First-principles data

Within GGA-PBEsol, tantalum niobium oxide (TaNbO5) in P1 is found to have a volume of 12.7 Å³/atom.